Simulation summary

Task: estimate the HSE06 with spin-orbit coupling result for trigonal PoTeSe [P-3m1].
Answer: HSE06 band gap reduction due to spin-orbit coupling 0.70 eV and HSE06 band gap without SOC 0.70 eV

Q: What does HSE06 with spin-orbit coupling give for tetragonal SnLaCa2N [P4/mmm]?
A: The HSE06 band gap reduction due to spin-orbit coupling is 0.00 eV.

Q: What does HSE06 with spin-orbit coupling give for PdPb2Se [R-3m]?
A: The HSE06 band gap reduction due to spin-orbit coupling is 0.00 eV and the HSE06 band gap without SOC is 0.00 eV.

Q: What does HSE06 with spin-orbit coupling give for AgAuSe [C2/m]?
A: The HSE06 band gap reduction due to spin-orbit coupling is 0.00 eV.